Calculations on the molybdenum aluminum silicide Mo2AlSi3 (P4mm, #99) with r2SCAN yield a mean Bader charge (Mo) of -0.31 e, a mean Bader charge (Al) of 1.70 e and a mean Bader charge (Si) of -0.36 e.